Simulation summary

Crystal; Space group; Functional; Remark; Result
Ag2HgGeS4; Pc, no. 7; r2SCAN meta-GGA; signs depend on the cell's orientation; "ionic contribution to the clamped EO tensor element r11 3.67 pm/V; ionic contribution to the clamped EO tensor element r21 -3.86 pm/V; ionic contribution to the clamped EO tensor element r23 1.94 pm/V; ionic contribution to the clamped EO tensor element r13 -1.49 pm/V; ionic contribution to the clamped EO tensor element r62 -2.21 pm/V; ionic contribution to the clamped EO tensor element r42 0.38 pm/V"
Cs2Ag2ZrTe4 (cesium silver zirconium telluride); C222, no. 21; r2SCAN and r2SCAN+rVV10; signs depend on the cell's orientation; "ionic contribution to the clamped EO tensor element r41 0.15 pm/V; ionic contribution to the clamped EO tensor element r52 0.07 pm/V; ionic contribution to the clamped EO tensor element r63 0.59 pm/V"
Nd3CuSiS7; P63, no. 173; r2SCAN meta-GGA; signs depend on the cell's orientation; "ionic contribution to the clamped EO tensor element r33 -0.98 pm/V; ionic contribution to the clamped EO tensor element r13 0.28 pm/V; ionic contribution to the clamped EO tensor element r51 -0.01 pm/V; ionic contribution to the clamped EO tensor element r41 0.03 pm/V"
Sb3AsS6; Pmc21, no. 26; r2SCAN and r2SCAN+rVV10; signs depend on the cell's orientation; "ionic contribution to the clamped EO tensor element r51 -32.9 pm/V; ionic contribution to the clamped EO tensor element r42 5.68 pm/V; ionic contribution to the clamped EO tensor element r23 0.64 pm/V; ionic contribution to the clamped EO tensor element r33 0.49 pm/V; ionic contribution to the clamped EO tensor element r13 1.02 pm/V"